We ran HSE06 ΔSCF on r2SCAN geometries on an In atom (neighbours O at 2.04, 2.07, 2.12, 2.20 and 2.33 Å; nearest metal Zn at 3.24 Å) in a-InGaZnO4 (defect-free, melt-quenched sample 6) (remark: not checked against measurements; a learned potential made the glass) and found that its In 3d BE shift vs. mean In BE of the defect-free film is -0.31 eV.